DFT results

Formula; Case; Method; ν⊥(B) (lower of two modes perpendicular to the path, fixed host) [1/cm]; Frequency ν of the stiffer of the two B vibrations perpendicular to the diffusion path, host held fixed [1/cm]
the transition state for diffusion of B into the Mo(110) surface; 1.8 B atoms/nm², between its most stable site on the surface and that up to 2.15 Å deep; rev-vdW-DF2; 496; 621